Computed values

1. KI (Pm-3m): DFT (LDA) calculated band gap E_g 3.1 eV; vs measured: KI (rock salt, Fm-3m): band gap 6.34 eV (mostly low-temperature values)
2. GeSi7 (P-43m), -2.4% biaxial strain in the (001) plane: GFN1-xTB (tight binding) strain energy E_s 10.89 meV atom⁻¹, average in-plane stress (tensile positive) -3.350 GPa
3. InGaSe2 (P4/mmm), +4.5% biaxial strain in the (001) plane, other dimensions held: DFT-PBEsol density of states N(E) averaged over approximately E_F ± 0.2 eV 0.445 states/eV per atom, strain energy E_s 32.88 meV atom⁻¹, average in-plane stress (tensile positive) 4.723 GPa
4. Al3Cu3Co (Imm2), +2.25% (100) biaxial strain, out-of-plane dimension fixed: DFT-PBEsol density of states N(E) averaged over approximately E_F ± 0.2 eV 0.401 states/eV per atom, strain energy E_s 10.37 meV atom⁻¹
5. NiCo2FeB2 (Cm): WC magnetic moment per atom 0.6 μ_B/atom
6. Ru3NbO8 (Cmmm): MACE-MPA-0 (machine-learned potential) (remark: without LO-TO splitting) top zone-centre optical mode 643 cm⁻¹
7. ordered W0.5Mo0.5Zn6 (R-3m): DFT-PBE mean atomic volume 16 Å3/atom
8. TaNS (P2_1/c): hybrid DFT (HSE06) calculated band gap E_g 0.6 eV
9. AlIn2B3N6 (P3m1): MACE-MPA-0 (machine-learned potential) (remark: doubtful: it includes the strain energy of another functional's geometry) formation energy from the elements 0.0 eV per atom
10. CoFe2Mn (R-3m), uniaxially strained by -1% along [11-20]: DFT-PBE (remark: doubtful) density of states N(E) averaged over approximately E_F ± 0.2 eV 1.334 states/eV per atom, ⟨v_F⟩ 2.809 10⁵ m/s, electron spin polarization in an energy window around E_F -11.01 %, maximum spin magnetic moment on a single atom 1.800 Bohr magnetons, strain energy E_s 0.735 meV atom⁻¹, uniaxial stress (+ tensile, − compressive) -2.332 GPa
11. Nb2CN (R-3m), +1.5% (10-10) biaxial strain, out-of-plane dimension fixed: DFT-PBEsol density of states N(E) averaged over approximately E_F ± 0.2 eV 0.315 states/eV per atom, ⟨v_F⟩ 7.121 10⁵ m/s, strain energy E_s 10.42 meV atom⁻¹, average in-plane stress (tensile positive) 10.29 GPa
12. vacancy-ordered double perovskite PdCs2I6: DFT-PBEsol formation energy from the elements -1.0 eV per atom